First-principles data

## hcp Sn, (0001) surface, 16.0 Å thick film
r2SCAN meta-GGA results
surface energy γ: 0.35 J m⁻²
experiment: Sn (I41/amd): mean surface energy 0.685 J/m² (in Sn vapour, wire stretching)

## Ni₂YZn (space group Pmma), (0 0 1) surface, 13.0 Å thick film
PET-OMat-S (machine-learned potential) results
surface energy γ: 0.79 J m⁻²

## PtU (space group R3̄m), (112̄0) surface, 4.3 Å thick film
HSE06 hybrid DFT results
density of states within about 0.2 eV of the Fermi energy: 0.685 states/eV per atom
spin polarization near EF: -6.89 %
max. atomic spin moment ms: 2.141 μ_B

## Co₂FeNPt (space group P4/mmm), neutral antisite Fe on the Pt sublattice, 30-atom simulation cell
PBEsol+DMFT results
long-time d-shell moment in the paramagnet (maximum over sites): 2.807 μ_B
maximum equal-time d-shell moment: 2.949 μ_B

## CoGa₄LaRh₂ (space group R3̄m), neutral interstitial Rh, vs. pure elements, 32 atoms/cell
r2SCAN meta-GGA results
formation energy: 0.45 eV

## Hf₂NbS₈Zr (space group P3m1), Cl dopant on a S site (site 1 of 8), 1-in-32 replacement
r2SCAN+D3(BJ)-ATM results
density of states within about 0.4 eV of the Fermi energy: 0.295 states/eV per atom

## CaCd₂Cs₂S₄ (space group C2/m)
DFT-LDA results
mh* (harmonic average over directions): 0.747 m₀

## C₇Ta₄Zr₃ (space group P1)
r2SCAN meta-GGA results
length of lattice vector a: 3.221 Å
lattice constant b: 3.222 Å
unit-cell parameter c: 18.58 Å

## ordered Hf₀.₅Ti₀.₅Ag (space group P4mm), (1 1 0) surface, 9.4 Å thick film
HSE06 hybrid DFT results
calculated energy gap: 0.00 eV

## Au₃Ca₄Rh (space group R3̄m)
MACE-MPA-0 (machine-learned potential) results
E_f: -0.68 eV atom⁻¹

## AgInPdRh (space group F4̄3m), (1 1 0) surface, 6.7 Å thick film
r2SCAN-L results
electron work function: 4.61 eV

## Ag2ZnCoTeO6 (space group C2)
HSE06 hybrid DFT results
calculated energy gap: 2.12 eV